Simulation summary

Formula  Symmetry  Case  Functional  Remark  Principal ²⁹Si hyperfine value (smallest in size) [MHz]  Principal ²⁹Si hyperfine value (middle in size) [MHz]  Principal ²⁹Si hyperfine value (largest in size) [MHz]
4H-SiC  P63mc  Si on C's site next to vanadium (V, which isn't a vacancy) on Si's site, 4H polytype, charge +2, spin 1/2, on the hexagonal site of C and the hexagonal site of Si, about Cs symmetry, nucleus: Si with 4 C at 1.88 to 1.90 Å, 3.59 Å from the atom with the most spin, mean of 2 alike  HSE06  rough, as it's sensitive to the k-mesh; the isotropic part lacks core polarization  -7.62  -8.00  -10.2